DFT results

Within HSE06 hybrid DFT, Hf_{Ca} in calcium fluoride in Fm-3m, no. 225 is found to have a shortest Hf–F bond length, q = +2 of 2.13 angstrom, an off-center displacement of Hf (charge state +2) of 0.00 angstrom, a shortest Hf–F bond length, q = +1 of 2.23 angstrom, an off-center displacement of Hf (charge state +1) of 0.00 angstrom, a shortest Hf–F bond length, q = 0 of 2.34 angstrom and an off-center displacement of Hf (charge state 0) of 0.00 angstrom.